Calculated properties

Crystal	System	Method	Remark	Result
anatase-phase TiO2 (space group I41/amd) with 6.25% of the Ti atoms replaced by Sb (1.8×10²¹ cm⁻³)	periodic array of neutral dopants, at the undoped r2SCAN lattice, no spin-orbit coupling	HSE06 on r²SCAN geometries	not checked against measurements; the Fermi level is uncertain	E_F − E_C 0.529 eV
BAs (F-43m) with S on 6.25% of the As sites (2.3×10²¹ cm⁻³)	periodic array of neutral dopants, at the undoped r2SCAN lattice, no spin-orbit coupling	HSE06 on r²SCAN geometries	not checked against measurements	ε_F − ε_c for rigid undoped-host bands at matched electron concentration 0.450 eV; rigid-band density of states at the Fermi level of the undoped host at the same electron concentration 9.2e+21 per eV per cm³
bulk AlP (F-43m) in which S substitutes for 6.25% of the P (N_S = 1.5×10²¹ cm⁻³)	periodic array of neutral dopants, at the undoped r2SCAN lattice, no spin-orbit coupling	HSE06 on r²SCAN geometries	not checked against measurements	ε_F − ε_c for rigid undoped-host bands at matched electron concentration 0.534 eV; rigid-band density of states at the Fermi level of the undoped host at the same electron concentration 5.2e+21 per eV per cm³